First-principles data

According to LAK on r2SCAN geometries, an O atom (bonded to 1 Ga and 3 Zn at 1.90 to 2.16 Å) in a-InGaZnO4 obtained at a quenching rate of 270 K ps⁻¹ (defect-free quenched configuration #1) (remark: such values missed their lab check; a learned potential made the glass) has a ¹⁷O C_Q of -4.32 MHz.
At the HSE06 on r2SCAN geometries level, an O atom (bonded to 2 In and 1 Ga; 2.60 Å from the defect) at an O vacancy (charge 0; the missing O was bonded to 2 In, 1 Ga and 1 Zn; nearest metals In at 1.5 Å, In at 1.7 Å, Ga at 2.3 Å, Zn at 2.9 Å and Ga at 3.4 Å) in amorphous multicomponent oxide with In, Ga and Zn cations in a mole ratio of 3:1:2 (remark: such values missed their lab check; a learned potential made the glass; includes a lasting rearrangement of the glass) shows a ¹⁷O C_Q of 5.27 MHz.